Calculated properties

With PBEsol ΔSCF on r2SCAN+rVV10 geometries, we obtain for a Br atom (in Br3Ti; bonded to Ti, and to Ni of the surface; one of 2 alike) of reacted TiBr4 (split into Br3Ti (on Ni and Si) and Br (on Si)) on bare NiSi(010), in the setting Pnma, whose b is the shortest axis (coverage 0.89 per nm²) (remark: not checked against measurements; the thin slab distorts; the surface is metastable, as it has a lower form; other products may be lower) a BE(Br 3d5/2) + Φ(adsorbate-free surface) − BE(Br 3d5/2, Br bonded to Ti in TiBr4 gas) of -2.30 eV.
With r2SCAN ΔSCF on r2SCAN+rVV10 geometries, we obtain for a Br atom (bonded to Zn of the surface; accepting an H bond from S) of reacted HBr (split into Br (on Zn) and H (on S)) on bare zinc-blende ZnS(110) (surface coverage 0.82 nm⁻²) (remark: not checked against measurements; other products may be lower) a Br 3d5/2 binding energy minus that of Br bonded to H in gaseous HBr of -3.73 eV, an initial-state contribution to the bromine 3d5/2 chemical shift from bromine bonded to hydrogen in HBr vapour of -1.06 eV and a final-state term of ΔBE(Br 3d5/2) vs. gas-phase HBr (reference Br bonded to H) of -2.67 eV.
With PBEsol ΔSCF on r2SCAN+rVV10 geometries, we obtain for a Br atom (bonded to Hf of the surface; accepting 3 H bonds from O) of reacted HBr (split into Br (on Hf) and H (on O)) on hydroxylated (001) surface of monoclinic HfO2 with 7.6 bridging OH groups per nm² (surface coverage 0.95 nm⁻²) (remark: not checked against measurements; other products may be lower) a Br 3d5/2 binding energy minus that of Br bonded to H in gaseous HBr of -3.79 eV.